First-principles data

Formula  Space group  Case  Method  Remark  Result
ordered Hf0.5Zr0.5O2  Pc  Mg-N pair (MgHf–NO), polar orthorhombic phase, Hf and Zr in alternate (001) planes, charge +2, spin 1/2, on the O site with 2 Hf and 1 Zr at a mean 2.11 Å, about C1 symmetry  HSE06  -  summed spin population Σρ(Hf) 0.01 electrons; summed spin population Σρ(Mg) 0.00 electrons; summed spin population Σρ(N) 0.60 electrons; summed spin population Σρ(O) 0.38 electrons; summed spin population Σρ(Zr) 0.02 electrons
monoclinic ZrO2  P21/c  Hf on Zr's site next to interstitial O, charge +1, spin 1/2, about C1 symmetry  r2SCAN on HSE06 geometries  this charge is never the stable one  summed spin population Σρ(Hf) 0.00 electrons; summed spin population Σρ(O) 1.02 electrons; summed spin population Σρ(Zr) -0.02 electrons
o-HfO2  Pca21  Y incorporated on the Hf sublattice (YHf), charge 0, spin 1/2, about C1 symmetry  HSE06  a lower, rearranged state exists; the defect's images may have set the spin's place; the electron may be partly the host's own  summed spin population Σρ(Hf) -0.04 electrons; summed spin population Σρ(O) 1.04 electrons; summed spin population Σρ(Y) 0.00 electrons
quartz (SiO2)  P3221  Hf-S pair (HfSi–SO), charge +3, spin 1/2, about C1 symmetry  PBEsol on HSE06 geometries  -  summed spin population Σρ(Hf) 0.00 electrons; summed spin population Σρ(O) 0.32 electrons; summed spin population Σρ(S) 0.67 electrons; summed spin population Σρ(Si) 0.01 electrons
cubic Y2O3  -  Hf-Zr pair (HfY–ZrY), charge +1, spin 1/2, on the Y site with 6 O at a mean 2.28 Å and the Y site with 6 O at a mean 2.28 Å, about C1 symmetry  HSE06  -  summed spin population Σρ(Hf) 0.01 electrons; summed spin population Σρ(O) 0.39 electrons; summed spin population Σρ(Y) 0.30 electrons; summed spin population Σρ(Zr) 0.30 electrons